First-principles data

## rutile-type IrO2, (001) facet, 7.9 Å film
PET-OMat-S (machine-learned potential) results
surface formation energy: 2.29 J m⁻²

## AuCuSn8 (C222), (100) surface, 13.3 Å film
revPBE results
remark: doubtful: it includes the strain energy of another functional's geometry
surface formation energy: 0.53 J m⁻²

## Zr2Ti3N5 (zirconium titanium nitride) (C2/m, no. 12), (100) facet, 18.0 Å film
SevenNet-l3i5 (machine-learned potential) results
surface formation energy: 2.40 J m⁻²

## wurtzite MgO, (11-20) facet, 6.6 Å film
MACE-MPA-0+D3(BJ) (machine-learned potential) results
surface formation energy: 1.72 J m⁻²
lab value: MgO (phase not stated): surface energy = 1.2 J/m² (single crystal, effective cleavage initiation energy, approximate mean, precracked and tested at 77 K, double-cantilever beam cleavage)

## BeSnAs2 (beryllium tin arsenide) (R3m, no. 160), (11-20) facet, 7.9 Å film
PET-OMat-S (machine-learned potential) results
surface formation energy: 0.58 J m⁻²

## CoNiSi4 (cobalt nickel silicide) (R-3m, no. 166), (10-10) facet, 4.4 Å film
PBEsol results
surface formation energy: 1.97 J m⁻²

## pyrite-type CdS2, (001) facet, 15.7 Å film
PBE results
surface formation energy: 0.25 J m⁻²

## W2Si3Ge (Amm2, no. 38), (010) facet, 4.6 Å film
SevenNet-0 (machine-learned potential) results
surface formation energy: 1.14 J m⁻²

## In4GaP3As2 (R3m, no. 160), (11-20) facet, 8.3 Å film
LAK results
remark: doubtful: it includes the strain energy of another functional's geometry
surface formation energy: 0.60 J m⁻²

## WSiC2 (P3m1, no. 156), (11-20) facet, 4.6 Å film
PBEsol results
surface formation energy: 2.24 J m⁻²

## intermetallic TaW2Mo2 (Fmm2, no. 42), (010) facet, 6.8 Å film
PBE results
surface formation energy: 3.00 J m⁻²

## GaSb (gallium antimonide) (I-4m2, no. 119), (100) facet, 11.1 Å film
PET-MAD-S 1.6 (machine-learned potential) results
surface formation energy: 0.35 J m⁻²

## intermetallic Sc2PtZn (Fm-3m, no. 225), (110) facet, 6.9 Å film
PBE results
remark: doubtful: it includes the strain energy of another functional's geometry
surface formation energy: 1.21 J m⁻²

## orthorhombic NiGe, (100) facet, 5.4 Å film
SevenNet-l3i5 (machine-learned potential) results
surface formation energy: 1.14 J m⁻²

## K2HgO2 (potassium mercury oxide) (I4/mmm, no. 139), (110) facet, 8.3 Å film
SevenNet-l3i5 (machine-learned potential) results
surface formation energy: 0.14 J m⁻²

## TaNiAl2 (I-4m2), (100) surface, 3.7 Å film
PBE results
remark: doubtful: it includes the strain energy of another functional's geometry
surface formation energy: 1.74 J m⁻²